Simulation summary

Within r2SCAN+rVV10, C26H32N2 (P-1) is found to have a mean Bader basin volume (C) of 9.4 Å³, a mean Bader basin volume (H) of 6.8 Å³ and a mean Bader basin volume (N) of 9.8 Å³.